Compound; Space group; Case; Theory; Remark; Fermi-contact hyperfine coupling a for silicon-29 [MHz]; Axial spin-dipolar term b of the ²⁹Si A-tensor (A∥ = a_iso + 2b) [MHz]
4H-SiC; P63mc; Si on C's site next to vanadium (V, which isn't a vacancy) on Si's site, 4H polytype, charge 0, spin 1/2, on the quasi-cubic site of C and the quasi-cubic site of Si, about C1 symmetry, nucleus: Si with 4 C at 1.86 to 1.94 Å, 2.67 Å from the atom with the most spin; HSE06; the isotropic part lacks core polarization; -20.9; -0.89
β-Si3N4; -; Ag-for-Si substitution (Ag_Si), charge 0, spin 3/2, about Cs symmetry, nucleus: Si with 4 N at 1.67 to 1.75 Å, 3.61 Å from the atom with the most spin, mean of 2 alike; PBEsol on HSE06 geometries; the isotropic part lacks core polarization; 2.02; 0.23
diamond cubic Si; Fd-3m; S on Si's site next to interstitial Ni, charge +1, spin 1/2, about C1 symmetry, nucleus: Si with 4 Si at 2.35 to 2.37 Å, 4.79 Å from the atom with the most spin; PBEsol on HSE06 geometries; the isotropic part lacks core polarization; -38.4; -2.50